Simulation summary

formula & system & functional & remark & number of Bader electrons that the electrode gains from the defect & Bader charge of the Ti atom [e] \\
\hline
Ti substituting for Ta in a stack of amorphous Ta$_2$O$_5$ sandwiched between TiN(001) electrodes, with 5.2 nm⁻² of excess O & interface 1, 2.6 Å from the electrode's outermost plane, site bonded to 1 N and 6 O, 8.6×10¹³ /cm² & HSE06 & one site in one model & -0.35 & 2.40 \\